transition-state theory on optB88-vdW//r2SCAN+rVV10 gives the reaction MoF6 → MoF5* + F* at a full inhibitor layer of bis(dimethylamino)dimethylsilane (bound by SiMe2(NMe2)2 + H* → SiC4H12N* + C2H7N; 2.1 per nm²) on a-SiO₂ (4.1 OH/nm²) (cell footprint 1.45 nm², gas pressure set to 10 Pa) (remark: not checked against measurements; a product has no bond to the surface, and might desorb; one patch of a glass that a learned potential made; the product can fall back, so it assumes a further step that takes 1 s; the slab has a lower form; with estimated vibrations) a lg(r_net / s⁻¹) per site, competing pathways excluded, T = 250 °C of -11.6, a lg(r_net / s⁻¹) per site, competing pathways excluded, T = 400 °C of -9.1 and a lg(r_net / s⁻¹) per site, competing pathways excluded, T = 550 °C of -8.5. transition-state theory on rev-vdW-DF2//r2SCAN+rVV10 predicts that the reaction N-H* + GeCl4 → N-GeCl3* + HCl on amorphous Si₃N₄ with surface densities of 4.3 NH₂ and 4.3 NH per nm² (cell footprint 1.16 nm², gas pressure set to 10 Pa) (remark: this method missed its lab check on sticking probabilities; includes a surface proton's move; its edge-sharing tetrahedra may be unusually reactive; one patch of a glass that a learned potential made; the adsorbed by-product has given its proton to another atom; the slab has a lower form) has a lg(r_net / s⁻¹) per site, competing pathways excluded, T = 150 °C of 1.7, a lg(r_net / s⁻¹) per site, competing pathways excluded, T = 250 °C of 1.2, a lg(r_net / s⁻¹) per site, competing pathways excluded, T = 350 °C of 0.9 and a lg(r_net / s⁻¹) per site, competing pathways excluded, T = 450 °C of 0.7.